First-principles data

In experiments on Hg3Te2Br2 (I213), the density is 7.59 g/cm³ (cubic, calculated from X-ray cell). r²SCAN+rVV10 gives Hg3Te2Br2 in I213, no. 199 a calculated density of 7.70 g/cc, a signed distance to the hull of all other phases (positive above) of -57 meV atom⁻¹ and an E_coh per atom of 1.87 eV per atom.
r²SCAN, against HSE06's band edges gives K at an interstitial site (K_i) in Co3Al5O12 in R3, no. 146 a donor transition level below the conduction band minimum of 1.24 eV and a distance of the deepest charge transition level from the closer band edge of 1.24 eV.
DD-r²SCANH with spin-orbit coupling predicts that BaHSi2B2O8F in Cm, no. 8 has a calculated band gap E_g of 9.55 eV.
r2SCAN meta-GGA predicts that the (60-1) facet of Na2Tl5Ag3Mg2Hg2S14 in C2/m, no. 12 (remark: perhaps lowered by a distortion) has an E_surf of 0.26 J m⁻².
r²SCAN+rVV10 gives Ba2H3(BH4) in P3m1 a volume of 12.8 Å³ per atom.
r2SCAN meta-GGA gives Na3Er2IrS6 in C2/m, no. 12 a shear modulus G of 31 GPa and a modulus of elasticity of 77 GPa.
r2SCAN meta-GGA gives MnCo2Si3 in Cmmm, no. 65 a calculated band gap E_g of 0.00 eV.
r2SCAN meta-GGA gives the (010) surface of ZnWO4 in P2/c a valence band maximum below the vacuum level of 7.46 eV.
RPA on RPBE's orbitals, for r²SCAN+rVV10's lowest face gives cadmoselite (cadmium selenide) a RPA surface energy of 0.40 J m⁻².
r²SCAN+U gives RhTiCl7 in Pnnn, no. 48 a net magnetization of 0.00 Bohr magnetons per atom.
r²SCAN+rVV10 gives Na6Bi2O in C2/c, no. 15 a bulk elastic modulus of 23 GPa.
r²SCAN+U (on a learned potential's structures, which DFT didn't relax again where its forces were small, with any size correction from that potential's own relaxations) gives Mg15V2O18 in C2 a diffusion barrier of interstitial copper along the most favourable path of 2.46 eV.
r²SCAN+rVV10 gives Mg20Sb13 in P-1, no. 2 a volume of 28.0 Å³ per atom.
r²SCAN+U gives Al4Mo2O9 in P-3c1, no. 165 a calculated density of 5.13 g/cc and a signed distance to the hull of all other phases (positive above) of 22 meV atom⁻¹.
r²SCAN+rVV10 predicts that CdBe3Te4 in I-42m, no. 121 has a calculated density of 5.38 g/cc, a signed distance to the hull of all other phases (positive above) of 37 meV atom⁻¹ and an E_coh per atom of 3.31 eV per atom.
RPBE predicts that the (0001) facet of Nb2Mo3Ni7P11S2 in P3m1, no. 156 (slab: large) has a C adsorption energy (RPBE) of 5.10 eV, a RPBE E_ad(CH3) of 0.80 eV and a relative adsorption energy E_ad(C) − E_ad(CH3) at the RPBE level of 4.30 eV.
r2SCAN meta-GGA predicts that the (010) facet of YbPtInGa in Cmc21, no. 36 (remark: on (010), next to Ga and Yb) has a r2SCAN E_act for H2_ads dissociation of 0.20 eV, a dissociative adsorption barrier of gas-phase H2 (r2SCAN) of 0.07 eV and an E_TS(H2 dissociation, r²SCAN) of 0.07 eV.
r2SCAN meta-GGA gives a neutral Ag vacancy in NaTl3Ag2Mg2Hg2S10 in C222 (Ag-rich) an energy of formation of 1.49 eV.
HSE06 hybrid DFT predicts that aluminum phosphate in P-1, no. 2 has a calculated direct band gap of 7.56 eV.
r2SCAN meta-GGA gives SnO(SO4) in C2/c, no. 15 a bulk elastic modulus of 77 GPa.
r2SCAN meta-GGA predicts that KLi2Al3Si2O10 in C2, no. 5 has a shear modulus G of 28 GPa and a modulus of elasticity of 69 GPa.
In the lab, ZnAl2O4 (Fd-3m) shows a density of 4.6083 g/cm³ (gahnite, spinel, 299 K, X-ray diffraction). r2SCAN meta-GGA gives zinc aluminate spinel in Fd-3m, no. 227 a calculated density of 4.62 g/cc, a signed distance to the hull of all other phases (positive above) of -66 meV atom⁻¹ and an E_coh per atom of 5.76 eV per atom.
GGA-PBEsol gives Co2BeAl in Fm-3m, no. 225 a bulk elastic modulus of 201 GPa.
HSEsol gives MgSi2B12 in Pbam, no. 55 a net magnetization of 0.00 Bohr magnetons per atom.